One impact of a neutral 50 eV Ar atom on adsorbate-free buckled-dimer Si(100)-p(2×2) surface (normal-incidence trajectory, lateral offset 1.31 Å from Si (0.7 Å below top) and 0.90 Å from Si (1.4 Å below top), T = 0 K, depths from the top host atom (positive into the slab)) was studied in r2SCAN molecular dynamics (remark: one trajectory, not a mean), where its kinetic energy of the substrate at t = 24.4 fs equals 14.34 eV, its kinetic energy of the substrate at t = 33.5 fs equals 36.45 eV, its kinetic energy of the substrate at t = 91.1 fs equals 17.55 eV, its kinetic energy of the substrate at t = 193.7 fs equals 12.49 eV, its kinetic energy of the substrate at t = 244.7 fs equals 11.38 eV and its kinetic energy of the substrate at t = 307.7 fs equals 10.31 eV.

Within r2SCAN molecular dynamics, one impact of a neutral 25 eV Ar atom on tetragonal α-cristobalite SiO₂(101) with a surface OCH₃ coverage of 4.9 per nm² (incidence along the normal, b = 1.24 Å to H at height 1.9 Å above the top and b = 1.33 Å to C at height 0.8 Å above the top, aimed 0.1 Å from the highest Si atom, slab at 0 K, depths referenced to the host's highest atom, positive below, negative above) (remark: the total energy wasn't well conserved; one trajectory, not a mean) is found to have a kinetic energy of the substrate at t = 1.2 fs of 0.00 eV, a kinetic energy of the substrate at t = 7.1 fs of 0.00 eV, a kinetic energy of the substrate at t = 13 fs of 0.04 eV, a kinetic energy of the substrate at t = 19 fs of 0.58 eV, a kinetic energy of the substrate at t = 25.2 fs of 2.23 eV and a kinetic energy of the substrate at t = 33 fs of 5.53 eV.